First-principles data

Within r2SCAN, As1 Ge1 Sc2 (Cmcm, orthorhombic) is found to have a high-energy cut-off of the phonon spectrum of 37 meV.
Ge1 Sc2 Se1 (R-3m, rhombohedral) was studied in r2SCAN, where its high-energy cut-off of the phonon spectrum equals 35 meV.
Within r2SCAN, ThCr2Si2-type ScCo2Si2 is found to have a high-energy cut-off of the phonon spectrum of 66 meV.
Pt3 Te2 (R32, rhombohedral) was studied in r2SCAN, where its high-energy cut-off of the phonon spectrum equals 23 meV.
Within r2SCAN, Pd1 Se2 (Pa-3, cubic) is found to have a high-energy cut-off of the phonon spectrum of 29 meV.
A15 Mo3Pt (Pm-3n) was studied in PBEsol + spin-orbit coupling, where its high-energy cut-off of the phonon spectrum equals 33 meV.
Pr7Pt3 (P63mc) was studied in r2SCAN, where its high-energy cut-off of the phonon spectrum equals 18 meV.
Within r2SCAN, Cu3 Si1 (Imm2, orthorhombic) is found to have a high-energy cut-off of the phonon spectrum of 42 meV.
Ga1 Ir1 Ta1 (P-62m, hexagonal) was studied in r2SCAN, where its high-energy cut-off of the phonon spectrum equals 30 meV.
Within r2SCAN, Ag2 Al1 Sc1 (Fm-3m, cubic) is found to have a high-energy cut-off of the phonon spectrum of 31 meV.
Nb3 Sb1 (Pm-3n, cubic) was studied in PBEsol + spin-orbit coupling, where its high-energy cut-off of the phonon spectrum equals 32 meV.
Ga2 La1 Rh1 Ru1 (I-4m2, tetragonal) was studied in r2SCAN, where its high-energy cut-off of the phonon spectrum equals 33 meV.
Within PBEsol + spin-orbit coupling, Hf2S (P-3m1) is found to have a high-energy cut-off of the phonon spectrum of 44 meV.
Ir3Si (I4/mcm) was studied in r2SCAN, where its high-energy cut-off of the phonon spectrum equals 56 meV.
Within PBEsol, B4 Dy1 Ru4 (I4_1/acd, tetragonal) is found to have a high-energy cut-off of the phonon spectrum of 98 meV.
B2 C2 Ho1 (P4/mbm, tetragonal) was studied in r2SCAN, where its high-energy cut-off of the phonon spectrum equals 170 meV.
Al1 N1 Ti2 (R3m, rhombohedral) was studied in r2SCAN, where its high-energy cut-off of the phonon spectrum equals 77 meV.
Within r2SCAN, Ta2C (Pnnm) is found to have a high-energy cut-off of the phonon spectrum of 91 meV.
Within r2SCAN, Ta1 W1 (Imma, orthorhombic) is found to have a high-energy cut-off of the phonon spectrum of 25 meV.
Within r2SCAN, Cu1 Ga4 Pd1 Y2 (Amm2, orthorhombic) is found to have a high-energy cut-off of the phonon spectrum of 30 meV.
Rh1 Sr4 Zn3 (Pmm2, orthorhombic) was studied in r2SCAN, where its high-energy cut-off of the phonon spectrum equals 24 meV.
Within PBEsol + spin-orbit coupling, C2 Sc1 Sn2 Zr3 (P3m1, trigonal) is found to have a high-energy cut-off of the phonon spectrum of 72 meV.
Within PBEsol on HSE06 bands + spin-orbit coupling, hole-type charge carriers in Ge1 O8 Zr3 (I-42m, tetragonal) (remark: The power factor isn't converged with the carriers' mesh of wavevectors) is found to have a high-energy cut-off of the phonon spectrum of 99 meV.
As3 La8 S4 Se1 (R-3m, rhombohedral) was studied in r2SCAN, where its high-energy cut-off of the phonon spectrum equals 30 meV.
Al2 Ba1 Si2 (Cmcm, orthorhombic) was studied in r2SCAN, where its high-energy cut-off of the phonon spectrum equals 52 meV.
Within r2SCAN, Al1 Nb6 Te1 (Pm-3, cubic) is found to have a high-energy cut-off of the phonon spectrum of 36 meV.
Al4 Co1 Ge2 Sc2 (I4/mmm, tetragonal) was studied in r2SCAN, where its high-energy cut-off of the phonon spectrum equals 52 meV.
Er1 Rh2 Si2 (I4/mmm, tetragonal) was studied in r2SCAN, where its high-energy cut-off of the phonon spectrum equals 58 meV.
Within PBEsol + spin-orbit coupling, Hg1 Li3 (Fm-3m, cubic) is found to have a high-energy cut-off of the phonon spectrum of 48 meV.
DyNi2B2C (I4/mmm) was studied in r2SCAN, where its high-energy cut-off of the phonon spectrum equals 160 meV.
Al3 Ni1 Pd1 Rh1 Zr3 (P-6, hexagonal) was studied in r2SCAN, where its high-energy cut-off of the phonon spectrum equals 42 meV.
Ge1 Ir2 La1 Si1 (I4mm, tetragonal) was studied in PBEsol + spin-orbit coupling, where its high-energy cut-off of the phonon spectrum equals 48 meV.